1. aqueous cleavage of the Si-P bond of SiH2(OH)-PH2 (a cluster model of phosphorus-doped silicon) by OH⁻, explicit solvation by 3 further H2O, 1 mol dm⁻³ etchant, by an associative mechanism: ωB97M-V/C-PCM//B3LYP-D4 (remark: this method missed its lab check; the change with temperature is unreliable) per-bond log10 TST rate (rate in s⁻¹) for 1 M etchant at T = 80 °C 4.6
2. Si–N scission by HF2⁻(aq) in SiH(NH2)2-NHSiH3 (H-rich nitride/polysilazane cluster model), explicit solvation by 3 further H2O, 1 mol dm⁻³ etchant, by an associative mechanism: r²SCAN-D4/SMD//B3LYP-D4 (remark: this method missed its lab check; the change with temperature is unreliable; probably overstates the barrier, as another protonated group would leave first; ωB97M-V's Si-N barriers are far below those from measured etch rates) per-bond log10 TST rate (rate in s⁻¹) for 1 M etchant at T = 80 °C 3.0
3. the aqueous oxidation of the Si-Si bond of Si(SiH3)F2-SiH3 (a cluster model of silicon) by Cl2, 3 further explicit waters, etchant at 1 mol/L, multistep oxidation: ωB97M-V/C-PCM//B3LYP-D4 (remark: this method missed its lab check; the change with temperature is unreliable) per-bond log10 TST rate (rate in s⁻¹) for 1 M etchant at T = 80 °C -0.4
4. the aqueous oxidation of the Ge-H bond of Ge(SiH3)3-H (a cluster model of SiGe) by H2O2, 3 further explicit waters, etchant at 1 mol/L, one-step oxidation: PBE0-D3(BJ)/SMD//B3LYP-D4 (remark: this method missed its lab check; the change with temperature is unreliable; B3LYP-D4 and ωB97M-V disagree, so the saddle may be misplaced; ωB97M-V's barriers for Ge and SiGe are far above those from measured etch rates) per-bond log10 TST rate (rate in s⁻¹) for 1 M etchant at T = 80 °C -7.0
5. Si–Si bond breaking by HF attack on SiF3-SiH3 in water (cluster model for Si), explicit solvation by 3 further H2O, 1 mol dm⁻³ etchant, by an associative mechanism: r²SCAN-D4/SMD//B3LYP-D4 (remark: this method missed its lab check; the change with temperature is unreliable; a lower path may exist) per-bond log10 TST rate (rate in s⁻¹) for 1 M etchant at T = 80 °C -2.3
6. hydrolysis of the Si-Si bond in Si(OH)3-SiH2OH (a cluster model of silicon) in aqueous solution, model with 3 extra explicit waters, reacting associatively in pure water: PBE0-D3(BJ)/SMD//B3LYP-D4 (remark: this method missed its lab check; the change with temperature is unreliable) log10 of the Eyring rate constant per bond (s⁻¹) in pure water at 80 °C -4.1, log10 of the Eyring rate constant per bond (s⁻¹) in pure water at 160 °C -2.8
7. HCl attack on a Si(OSiH3)3-OH cluster representing SiO2 with Si–O bond rupture in aqueous medium, 1 M pre-complexed etchant, +3 explicit H2O, direct reaction, no adduct formed: LC-ωPBE-D3(BJ)/SMD//B3LYP-D4 (remark: this method missed its lab check; the change with temperature is unreliable) log₁₀(k_TST/s⁻¹) per bond (80 °C, [preassociated etchant] = 1 M) -0.1
8. aqueous cleavage of the Sn-O bond of Sn(OH)3-OIn(OH)2(H2O) (a cluster model of an oxide of In, Ga, Zn or Sn, such as IGZO or ITO) by HF with H3O⁺, route starting with metal binding of the new group, in 1 M pre-associated etchant with 3 extra explicit solvent waters: PBE0-D3(BJ)/SMD//B3LYP-D4 (remark: this method missed its lab check; the change with temperature is unreliable; the metal has fewer neighbors than in many solids, so may react far more easily than its film; the metal may hold too few waters; ωB97M-V's barriers on metals are below measured ones; forms with a further bridge, which can be much lower, were left out) log₁₀(k_TST/s⁻¹) per bond (80 °C, [preassociated etchant] = 1 M) 5.4
9. wet-etch step in which OH⁻(aq) breaks the Si-Si bond of SiH2(OH)-Si(GeH3)3 (cluster model of SiGe), explicit solvation by 3 further H2O, 1 mol dm⁻³ etchant, by an associative mechanism: r²SCAN-D4/SMD//B3LYP-D4 (remark: this method missed its lab check; the change with temperature is unreliable) per-bond log10 TST rate (rate in s⁻¹) for 1 M etchant at T = 80 °C 4.9
10. the aqueous cleavage of the Si-Si bond of SiH2(OH)-Si(SiH3)2GeH3 (a cluster model of SiGe) by HF, 3 further explicit waters, etchant at 1 mol/L, associative path: r²SCAN-D4/SMD//B3LYP-D4 (remark: this method missed its lab check; the change with temperature is unreliable) per-bond log10 TST rate (rate in s⁻¹) for 1 M etchant at T = 80 °C 2.9
11. aqueous cleavage of the Sn-O bond of Sn(OH)3-OZn(OH)(H2O)2 (a cluster model of an oxide of In, Ga, Zn or Sn, such as IGZO or ITO) by HF with H3O⁺, route starting with metal binding of the new group, in 1 M pre-associated etchant with 3 extra explicit solvent waters: ωB97M-V/C-PCM//B3LYP-D4 (remark: this method missed its lab check; the change with temperature is unreliable; the metal has fewer neighbors than in many solids, so may react far more easily than its film; the metal may hold too few waters; ωB97M-V's barriers on metals are below measured ones; forms with a further bridge, which can be much lower, were left out) log₁₀(k_TST/s⁻¹) per bond (80 °C, [preassociated etchant] = 1 M) 5.8
12. the aqueous cleavage of the Si-O bond of Si(OH)2F-OSiH3 (a cluster model of SiO2) by OH⁻ with N(CH3)4⁺, 3 further explicit waters, etchant at 1 mol/L, its parts already together, associative path: PBE0-D3(BJ)/SMD//B3LYP-D4 (remark: this method missed its lab check; the change with temperature is unreliable) log₁₀(k_TST/s⁻¹) per bond (80 °C, [preassociated etchant] = 1 M) 4.4
13. aqueous cleavage of the B-O bond of [B(OH)F2-OSiH3]⁻ (a cluster model of borosilicate glass) by HF, dissociative mechanism, 3 additional explicit waters, etchant concentration 1 mol/L: LC-ωPBE-D3(BJ)/SMD//B3LYP-D4 (remark: this method missed its lab check; the change with temperature is unreliable; rough, as its top isn't a saddle) per-bond log10 TST rate (rate in s⁻¹) for 1 M etchant at T = 80 °C -0.2
14. aqueous cleavage of the Ga-O bond of Ga(OH)2(H2O)-OSi(OH)3 (a cluster model of a silicate of Ga) by water, +3 explicit H2O, pure H2O, hydrolysis: ωB97M-V/C-PCM//B3LYP-D4 (remark: this method missed its lab check; the change with temperature is unreliable; rough, as its top isn't a saddle; the metal has fewer neighbors than in many solids, so may react far more easily than its film; the metal may hold too few waters; ωB97M-V's barriers on metals are below measured ones; forms with a further bridge, which can be much lower, were left out) log10 of the Eyring rate constant per bond (s⁻¹) in pure water at 80 °C 7.9, log10 of the Eyring rate constant per bond (s⁻¹) in pure water at 160 °C 7.9
15. aqueous Ge-H scission on germanium (GeH(GeH3)2-H cluster) with F⁻ as the etching species, direct reaction in 1 M etchant without forming an adduct, 6 extra explicit solvent waters: LC-ωPBE-D3(BJ)/SMD//B3LYP-D4 (remark: this method missed its lab check; the change with temperature is unreliable; ωB97M-V's barriers for Ge and SiGe are far above those from measured etch rates) per-bond log10 TST rate (rate in s⁻¹) for 1 M etchant at T = 80 °C -12.8
16. wet-chemical oxidation of the Ge–Ge bond in the germanium model GeHF2-GeH3 with aqueous H2O2 as the oxidant, 1 M etchant, +3 explicit H2O, multi-step oxidation: LC-ωPBE-D3(BJ)/SMD//B3LYP-D4 (remark: this method missed its lab check; the change with temperature is unreliable; ωB97M-V's barriers for Ge and SiGe are far above those from measured etch rates) per-bond log10 TST rate (rate in s⁻¹) for 1 M etchant at T = 80 °C -9.5